| formula | symmetry | system | functional | remark | result |
|---|---|---|---|---|---|
| Sc2SiGeSe6 | R3 | - | HSE06+D3(BJ) | - | lowest optical phonon at the zone centre (negative if imaginary) 81.03 cm⁻¹ |
| K4SSe | R-3m | - | DFT (PBEsol) | - | lowest optical phonon at the zone centre (negative if imaginary) 60.21 cm⁻¹; mean electronic relative permittivity 3.268; mean lattice thermal conductivity at 300 K 2.041 W/(m K); lattice thermal conductivity across the c axis at 300 K 2.062 W/(m K); lattice thermal conductivity along the c axis at 300 K 2.000 W/(m K); mean lattice thermal conductivity at 300 K with a single isotope of each element 2.053 W/(m K) |
| tantalum tetratelluride | P4/mcc | - | r2SCAN meta-GGA | - | lowest optical phonon at the zone centre (negative if imaginary) 47.36 cm⁻¹ |
| ZnZrMg | P4/nmm | +2.4% biaxial strain in the (001) plane | HSE12s | - | lowest optical phonon at the zone centre (negative if imaginary) 91.20 cm⁻¹ |
| wurtzite ZnO | P63mc | +1% uniaxial strain along [1-100] | optB88-vdW | - | lowest optical phonon at the zone centre (negative if imaginary) 93.90 cm⁻¹ |
| BiAuCa2 | Fm-3m | -2.25% biaxial strain in the (001) plane | DFT-LDA | - | lowest optical phonon at the zone centre (negative if imaginary) 42.53 cm⁻¹ |
| SnRh7 | Fm-3m | - | HSE12s | - | lowest optical phonon at the zone centre (negative if imaginary) 110.2 cm⁻¹ |
| ScAl4N5 | I-4m2 | -2.25% uniaxial strain along [100] | r2SCAN meta-GGA | - | lowest optical phonon at the zone centre (negative if imaginary) 133.2 cm⁻¹; mean lattice thermal conductivity at 300 K 100.7 W/(m K); lattice thermal conductivity across the c axis at 300 K 130.7 W/(m K); mean lattice thermal conductivity at 300 K with a single isotope of each element 100.8 W/(m K) |
| SnCd4GeO8 | C2/m | - | r2SCAN+D3(BJ) | - | lowest optical phonon at the zone centre (negative if imaginary) 62.81 cm⁻¹ |
| NiIrMo2 | Pmm2 | - | DFT (PBEsol) | - | lowest optical phonon at the zone centre (negative if imaginary) 117.6 cm⁻¹; electron-phonon coupling constant λ 0.373; electrons' mean free path at 300 K 6.077 nm |
| In6N4PAs | P3m1 | - | r2SCAN meta-GGA | - | lowest optical phonon at the zone centre (negative if imaginary) 32.46 cm⁻¹ |
| Si2CGe | Fmm2 | - | DFT (PBEsol) | - | lowest optical phonon at the zone centre (negative if imaginary) 151.0 cm⁻¹ |
| Sr2FeO2F2 | I4/mmm | -3.6% uniaxial strain along [110] | PET-OMat-S (machine-learned potential) | - | lowest optical phonon at the zone centre (negative if imaginary) 112.8 cm⁻¹ |
| Ba2GeSe4 | Ama2 | -0.8% biaxial strain in the (001) plane | DFT (PBEsol) | - | lowest optical phonon at the zone centre (negative if imaginary) 29.92 cm⁻¹; mean electronic relative permittivity 6.347; long-wavelength refractive index (mean over directions) 2.519 |
| AuCuSc2C | P4/mmm | at 4 GPa | DFT (PBEsol) | - | lowest optical phonon at the zone centre (negative if imaginary) 61.12 cm⁻¹ |
| GaKGe | P63/mmc | on the lattice of KGaSi | BEEF-vdW | - | lowest optical phonon at the zone centre (negative if imaginary) 15.64 cm⁻¹ |
| TiWC2 | R3m | - | HSE03 | - | lowest optical phonon at the zone centre (negative if imaginary) 209.4 cm⁻¹ |
| SrPbSb2O4Cl2 | Amm2 | - | HISS+SOC | - | lowest optical phonon at the zone centre (negative if imaginary) 71.06 cm⁻¹ |
| GaPtZr | P63/mmc | - | MACE-MPA-0 (machine-learned potential) | - | lowest optical phonon at the zone centre (negative if imaginary) -56.78 cm⁻¹ |
| PbGe13 | I-4m2 | - | PET-OMat-S (machine-learned potential) | - | lowest optical phonon at the zone centre (negative if imaginary) 32.89 cm⁻¹; mean lattice thermal conductivity at 300 K 12.08 W/(m K); lattice thermal conductivity across the c axis at 300 K 15.45 W/(m K); mean lattice thermal conductivity at 300 K with a single isotope of each element 12.94 W/(m K) |
| In2CuAgNi2 | P3m1 | -3% biaxial strain in the (11-20) plane, other dimensions held | DFT (PBEsol) | - | lowest optical phonon at the zone centre (negative if imaginary) 86.81 cm⁻¹ |
| Ca3Hg2P4 | C2/m | on the lattice of Ca3Zn2P4 | r2SCAN meta-GGA | doubtful: differences from other cells or methods may come from unequal k-meshes, smearings or other settings | lowest optical phonon at the zone centre (negative if imaginary) 59.60 cm⁻¹ |
| C5P4 | R3c | at 0.5 GPa | r2SCAN+D3(BJ) | - | lowest optical phonon at the zone centre (negative if imaginary) 37.18 cm⁻¹ |
| LuY2LaO6 | P3m1 | - | MACE-MPA-0 (machine-learned potential) | - | lowest optical phonon at the zone centre (negative if imaginary) 61.61 cm⁻¹ |